AlIn₇Fe₆O₂₁ (P6₃/m)
functional: r2SCAN+U
stabilisation energy of spiral magnetic order with respect to the lowest-energy collinear order: 4.6 meV per magnetic atom
spin rotation per unit length along the spiral propagation direction: 273 ° per nm
pitch length of the magnetic spiral: 13 angstrom
angular deviation δθ from collinearity for the nearest twisted spin pair in the magnetic spiral: 61 degrees

SnFe₄MoTi₂ (P4/mmm)
functional: r2SCAN
enthalpy of formation: -0.03 eV atom⁻¹

Ir₂O₃F (P-1)
functional: r2SCAN
remark: the magnetic order is undecided
largest local moment: 0.12 μ_B
magnetization: 0.03 T
magnitude of the spin polarisation of the Fermi-level density of states: 0.00 %
min(E_non-FM) − E_FM: 0.0 meV per magnetic atom

Mn₅P₂Te₂ (P-3m1)
functional: r2SCAN
crystal density: 5.55 g/cm³
ΔE vs. competing phases: 37 meV per atom
E_coh per atom: 3.59 eV atom⁻¹

Cu₄Y₃LuGe₂Si₂ (Cmcm)
functional: r2SCAN+rVV10
enthalpy of formation: -0.74 eV atom⁻¹

Pd₁₅P₂ (20-25) surface (R-3)
functional: r2SCAN
γ_surf: 1.44 J m-2

beryllium phosphide (I4₁/acd)
functional: r2SCAN
volume per atom: 13.2 Å³ per atom

AgIr₂Cr (P6₃/mmc)
functional: r2SCAN
enthalpy of formation: -0.02 eV atom⁻¹